Calculated properties

MgZnSSe (R3m), under an applied pressure of 1.5 GPa / HSE06 hybrid DFT / computed lowest direct bandgap: 2.822 eV
BeHgGeTe4 (I-4) / SevenNet-0 (machine-learned potential) / ΔE_f: -0.2 eV/atom